r2SCAN gives AlBN<sub>2</sub> (space group R3m, rhombohedral) (at 20 GPa) a V/N of 7.6 Å³ per atom. PBEsol predicts that Ca8CdPd3 (space group P422) has a DOS near E<sub>F</sub> (about ±0.4 eV) of 0.699 states/eV per atom, a Hill-averaged shear modulus G<sub>H</sub> of 16.74 GPa, a polycrystalline Young's modulus (Hill) of 43.76 GPa, a second-order elastic constant C<sub>11</sub> of 65.50 GPa, a second-order elastic constant C<sub>12</sub> of 29.39 GPa and a second-order elastic constant C<sub>13</sub> of 22.73 GPa. r2SCAN gives HfScCo (space group Ima2) a calculated density of 8.663 g/cm3, a mean nearest-neighbor separation of 2.649 angstrom, a mean separation ⟨d⟩ between scandium and its 4 closest neighbors of 2.711 angstrom and a mean separation ⟨d⟩ between hafnium and its 4 closest neighbors of 2.659 angstrom. r2SCAN predicts that Zr<sub>2</sub>GaSb<sub>3</sub> (space group P-4m2, tetragonal) has a calculated E<sub>gap</sub> of 0.00 eV.